[B3LYP-D4/C-PCM] TS3 structure on the aqueous-phase pathway for Si–O scission of Si(OSiH3)(OH)2-OSiH3 (a molecular model of SiO2) by the HF2⁻ anion, 4 further explicit waters, etchant at 1 mol/L, associative path; at this point: Si-O breaks: Si-O distance (bond to the leaving group) = 2.237 Å, magnitude of the imaginary frequency = 116 cm-1